Simulation summary

Formula, System, Theory, Remark, Energy of the molecule beside the bond before it reacts (relative to the free gas and the empty glass) [eV]
amorphous SiOCN with 11% H (modelled as Si40O40N18C10H14), "reaction Si-C + HBr → Si-Br + H-C of one molecule with one Si-C bond, at one 1.86 Å bond picked as typical, with the attacked Si bonded to 2 O, 1 N and 1 C, and the leaving C to 2 H and 2 Si at angles of 109°, 110° and 112° to the bond", PBE0-D3(BJ) on r2SCAN+rVV10 geometries, not checked against measurements; the glass is a bond-switching model, -0.64
ZnSnO₃ in the amorphous state, "reaction Sn-O + H2O → Sn-OH + H-O of one molecule with one Sn-O bond, one scissile bond of 2.02 Å picked for a low-energy TS, attacked Sn centre bearing 5 O, departing O bearing 1 Zn and 2 Sn at 117° and 141° to the scissile bond", rev-vdW-DF2 on r2SCAN+rVV10 geometries, not checked against measurements; a learned potential made the glass; other bonds change too; the search is unsure in glasses with a metal; the energy may include a settling of the glass, 0.28
GeO₂ in the amorphous state, "reaction Ge-O + CH3OH → Ge-OCH3 + H-O of one molecule with one Ge-O bond, single 1.77 Å bond picked for low TS energy, attacked Ge 4-fold coordinated by O, leaving O 2-fold coordinated by Ge, bond angle at that O 124°", PBE0-D3(BJ) on r2SCAN+rVV10 geometries, not checked against measurements; a learned potential made the glass; other bonds change too, -0.87
Hf₂Si₂O₅N₂ in the amorphous state, "reaction Si-O + HBr → Si-Br + H-O of one molecule with one Si-O bond, scission of one 1.61 Å bond chosen for its low-lying transition state, with 3 O and 1 N around the attacked silicon and 2 Si subtending 176° at the leaving oxygen", rev-vdW-DF2 on r2SCAN+rVV10 geometries, not checked against measurements; a learned potential made the glass; other bonds change too; the search is unsure in glasses with a metal, 0.64
GeSe₂ in the amorphous state, "reaction Ge-Se + HF → Ge-F + H-Se of one molecule with one Ge-Se bond, one typical bond, r = 2.38 Å, θ(Ge–Se–Ge) = 80°, nearest neighbors of attacked Ge: 4 Se, of leaving Se: 2 Ge", r2SCAN+rVV10, not checked against measurements; a learned potential made the glass, -0.37
a-C:H with 36 at.% H (modeled as C₉₆H₅₄), "reaction C=C + HCl → C(Cl)-CH of one molecule with one C=C bond, at one 1.37 Å bond picked for a low product, with the attacked C bonded to 1 H and 2 C, and the double bond's other C to 3 C at angles of 108° and 127° to the bond", rev-vdW-DF2 on r2SCAN+rVV10 geometries, not checked against measurements; the glass is a bond-switching model; other bonds change too; the molecule is no longer intact at the start, -1.13
amorphous silicon oxycarbide with 9% C and no H (modelled as Si42C10O64), "reaction Si-O + HBr → Si-Br + H-O of one molecule with one Si-O bond, at one 1.68 Å bond picked for a low transition state, with the attacked Si bonded to 3 O and 1 C, and the leaving O to 2 Si at an angle of 125° to the bond", rev-vdW-DF2 on r2SCAN+rVV10 geometries, not checked against measurements; the glass is a bond-switching model, -0.50
Si₃₂C₁₆O₄₈H₃₂ model of organosilicate glass (SiCOH) in which one bridge in four is CH₂, "reaction Si-C + HBr → Si-Br + H-C of one molecule with one Si-C bond, scission of a representative 1.85 Å bond, with 2 O and 2 C around the attacked silicon and 2 H and 2 Si around the leaving carbon, whose other bonds lie 110°, 110° and 111° from it", r2SCAN+rVV10, not checked against measurements; the glass is a bond-switching model, -0.54
organosilica glass (SiCOH) with equimolar CH3 and Si (model composition Si₂₂C₂₂O₃₃H₆₆), "reaction Si-CH3 + CH3OH → Si-OCH3 + CH4 of one molecule with one Si-CH3 bond, attack on Si bonded to 3 O and 1 C, cleaving one 1.85 Å bond to C that carries 3 H and 1 Si, at 111°, 111° and 112° to that bond, site chosen for low product energy", r2SCAN on r2SCAN+rVV10 geometries, not checked against measurements; the glass is a bond-switching model, 0.30
HfAl₂O₅ in the amorphous state, "reaction Hf-O + H2 → Hf-H + H-O of one molecule with one Hf-O bond, one typical site with d(Hf–O) = 2 Å, CN(attacked Hf) = 7 O, CN(leaving O) = 1 Al + 2 Hf, angles at O = 103° and 121° to this bond", r2SCAN+rVV10, not checked against measurements; a learned potential made the glass; the search is unsure in glasses with a metal, 0.76
GeSe in the amorphous state, "reaction Ge-Se + NH3 → Ge-NH2 + H-Se of one molecule with one Ge-Se bond, site selected for a low-lying product state, Ge–Se distance 2.51 Å, first shell of 3 Se for the attacked Ge and 2 Ge for the leaving Se, Ge–Se–Ge = 101°", r2SCAN+rVV10, not checked against measurements; a learned potential made the glass, 0.15
amorphous Si₅₂N₅₆H₁₆ (a model of Si-rich SiN:H at 13 at.% H concentration), "reaction Si-H + H2 → Si-H + H2 of one molecule with one Si-H bond, at a representative 1.49 Å bond, Si site with 1 H, 1 N and 2 Si, departing H bonded to 1 Si", r2SCAN on r2SCAN+rVV10 geometries, not checked against measurements; the glass is a bond-switching model, 0.52
LaAlO₃ in the amorphous state, "reaction Al-O + H2O → Al-OH + H-O of one molecule with one Al-O bond, one representative 1.75 Å bond forming angles of 85°, 121° and 126° at O, with 4 O ligands on the attacked Al and 2 Al and 2 La on the leaving O", r2SCAN on r2SCAN+rVV10 geometries, not checked against measurements; a learned potential made the glass; other bonds change too; the search is unsure in glasses with a metal, 0.69
Al₃O₃N in the amorphous state, "reaction Al-O + H2 → Al-H + H-O of one molecule with one Al-O bond, single bond of length 1.74 Å chosen for a low saddle-point energy, nearest neighbours 3 O and 1 N for the attacked Al and 3 Al for the leaving O, angles to the bond at the latter 117° and 126°", rev-vdW-DF2 on r2SCAN+rVV10 geometries, not checked against measurements; a learned potential made the glass; the search is unsure in glasses with a metal, 0.67
amorphous TiSi2O6, "reaction Si-O + NH3 → Si-NH2 + H-O of one molecule with one Si-O bond, at one 1.61 Å bond picked as typical, with the attacked Si bonded to 4 O, and the leaving O to 2 Si at an angle of 134° to the bond", r2SCAN on r2SCAN+rVV10 geometries, not checked against measurements; a learned potential made the glass; other bonds change too; the search is unsure in glasses with a metal; counted from a lower form of the glass, -0.73
Nb₂O₅ in the amorphous state, "reaction Nb-O + H2S → Nb-SH + H-O of one molecule with one Nb-O bond, local geometry of one bond selected for a low transition state: length 3.39 Å, Nb–O–Nb angles involving it 113° and 134°, 5 O nearest neighbours at the attacked Nb, 2 Nb at the leaving O", r2SCAN on r2SCAN+rVV10 geometries, not checked against measurements; a learned potential made the glass; other bonds change too; the search is unsure in glasses with a metal; counted from a lower form of the glass, 0.13
Al₂SiO₅ in the amorphous state, "reaction Si-O + HCl → Si-Cl + H-O of one molecule with one Si-O bond, one typical bond, r = 1.63 Å, θ(Si–O–Si) = 137°, nearest neighbors of attacked Si: 4 O, of leaving O: 2 Si", PBE0-D3(BJ) on r2SCAN+rVV10 geometries, not checked against measurements; a learned potential made the glass; other bonds change too; the search is unsure in glasses with a metal; includes a lasting rearrangement of the glass, 0.29
a-Si:H with 10 at.% H (H₁₂Si₁₀₈ model), "reaction Si-Si + CH3OH → Si-OCH3 + H-Si of one molecule with one Si-Si bond, at a representative 2.29 Å bond whose attacked Si binds 2 H and 2 Si and whose leaving Si binds 4 Si at 101°, 103° and 132° to the bond", rev-vdW-DF2 on r2SCAN+rVV10 geometries, not checked against measurements; a learned potential made the glass; some cells of the glass have a lower form, 0.87
Ga₂O₃ in the amorphous state, "reaction Ga-O + H2S → Ga-SH + H-O of one molecule with one Ga-O bond, one bond chosen as representative, 2.01 Å long, coordination 6 O at the attacked Ga and 3 Ga at the leaving O, angles to the bond at that O 107° and 131°", r2SCAN+rVV10, not checked against measurements; a learned potential made the glass; other bonds change too; the search is unsure in glasses with a metal, 2.40
Si₄O₅N₂ in the amorphous state, "reaction Si-N + H2 → Si-H + H-N of one molecule with one Si-N bond, reacting bond 1.84 Å, picked for a low TS and a low product, attacked Si CN = 3 O + 1 N, leaving N CN(Si) = 3, angles to the bond 110°/142°", r2SCAN+rVV10, not checked against measurements; a learned potential made the glass, 0.31
"hydrogenated amorphous silicon carbide (a-SiC:H, 42 at.% H, Si₄₀C₄₄H₆₀ cell)", "reaction Si-Si + CH3OH → Si-OCH3 + H-Si of one molecule with one Si-Si bond, reacting bond 2.4 Å, picked for a low TS and a low product, attacked Si CN = 3 C + 1 Si, leaving Si CN = 3 C + 1 Si, angles to the bond 96°/101°/118°", rev-vdW-DF2 on r2SCAN+rVV10 geometries, not checked against measurements; the glass is a bond-switching model, -0.42
a-SiO_x with x = 1.5 (simulation cell: Si₄₄O₆₆), "reaction Si-Si + H2 → Si-H + H-Si of one molecule with one Si-Si bond, one 2.36 Å bond screened for low saddle-point energy, nearest neighbours 2 O plus 2 Si for the attacked Si and 2 O plus 2 Si for the leaving Si, whose remaining bonds lie 97°, 115° and 117° from this one", PBE0-D3(BJ) on r2SCAN+rVV10 geometries, not checked against measurements; the glass is a bond-switching model, 0.27
WO₃ in the amorphous state, "reaction W-O + H2 → W-H + H-O of one molecule with one W-O bond, at one 1.7 Å bond picked for a low product, with the attacked W bonded to 4 O, and the leaving O to 1 W", PBE0-D3(BJ) on r2SCAN+rVV10 geometries, "not checked against measurements; a learned potential made the glass; its cells are open ones, with large voids; the search is unsure in glasses with a metal", -0.12
densified vitreous SiO₂, "reaction Si-O + NH3 → Si-NH2 + H-O of one molecule with one Si-O bond, one typical bond, r = 1.62 Å, θ(Si–O–Si) = 125°, nearest neighbors of attacked Si: 4 O, of leaving O: 2 Si", PBE0-D3(BJ) on r2SCAN+rVV10 geometries, not checked against measurements; the glass is a bond-switching model; other bonds change too, 0.85
Si₂₈B₆P₄O₇₅ model of BPSG with three B and two P for every 14 Si, "reaction P-O + HCl → P-Cl + H-O of one molecule with one P-O bond, one scissile bond (1.56 Å, chosen for a low TS), attacked P center bound to 4 O, leaving-group O to 1 P and 1 Si at 134° to the scissile bond", rev-vdW-DF2 on r2SCAN+rVV10 geometries, not checked against measurements; the glass is a bond-switching model, 0.18
InGaZnO₄ in the amorphous state, "reaction Zn-O + NH3 → Zn-NH2 + H-O of one molecule with one Zn-O bond, at one 1.95 Å bond picked for a low transition state and for a low product, with the attacked Zn bonded to 4 O, and the leaving O to 2 Zn, 1 Ga and 1 In at angles of 90°, 104° and 157° to the bond", rev-vdW-DF2 on r2SCAN+rVV10 geometries, not checked against measurements; a learned potential made the glass; other bonds change too; the search is unsure in glasses with a metal, -0.60
amorphous CaMgSi2O6, "reaction Si-O + NH3 → Si-NH2 + H-O of one molecule with one Si-O bond, at one 1.68 Å bond picked as typical, with the attacked Si bonded to 4 O, and the leaving O to 2 Si and 1 Mg at angles of 96° and 126° to the bond", PBE0-D3(BJ) on r2SCAN+rVV10 geometries, not checked against measurements; a learned potential made the glass; other bonds change too; the search is unsure in glasses with a metal; includes a lasting rearrangement of the glass, 0.99
"borosilicate glass (Si₃₀B₈O₇₂ model, Si:B = 15:4)", "reaction B-O + H2 → B-H + H-O of one molecule with one B-O bond, one typical scissile bond of 1.36 Å, first coordination shell of the attacked B: 3 O, of the leaving O: 1 B and 1 Si subtending 125°", r2SCAN+rVV10, not checked against measurements; the glass is a bond-switching model, -0.12
a-SiO_x with x = 1.75 (simulation cell: Si₄₀O₇₀), "reaction Si-O + HCl → Si-Cl + H-O of one molecule with one Si-O bond, one bond picked for low TS energy, r = 1.65 Å, attacked Si coordination: 3 O + 1 Si, leaving O coordination: 2 Si, angle at leaving atom: 146°", rev-vdW-DF2 on r2SCAN+rVV10 geometries, not checked against measurements; the glass is a bond-switching model, -0.43
HfSiO₄ in the amorphous state, "reaction Hf-O + CH3OH → Hf-OCH3 + H-O of one molecule with one Hf-O bond, one typical site with d(Hf–O) = 2.11 Å, CN(attacked Hf) = 6 O, CN(leaving O) = 1 Si + 2 Hf, angles at O = 92° and 135° to this bond", r2SCAN+rVV10, not checked against measurements; a learned potential made the glass; the search is unsure in glasses with a metal, 0.25
OSG network (SiCOH) of composition Si₃₀C₁₀O₅₅H₃₀ with a third as many CH3 groups as silicon atoms, "reaction Si-CH3 + CH3OH → Si-OCH3 + CH4 of one molecule with one Si-CH3 bond, scission of a representative 1.84 Å bond, with 3 O and 1 C around the attacked silicon and 3 H and 1 Si around the leaving carbon, whose other bonds lie 109°, 111° and 112° from it", rev-vdW-DF2 on r2SCAN+rVV10 geometries, not checked against measurements; the glass is a bond-switching model, -0.31
amorphous TeO2, "reaction Te-O + H2O → Te-OH + H-O of one molecule with one Te-O bond, at one 2.11 Å bond picked for a low transition state, with the attacked Te bonded to 4 O, and the leaving O to 2 Te at an angle of 125° to the bond", r2SCAN+rVV10, not checked against measurements; a learned potential made the glass, -0.54